{"formula": "BaRh2F12", "sg": "P-1", "xc": "HISS", "net magnetic moment [μB/atom]": 0.27}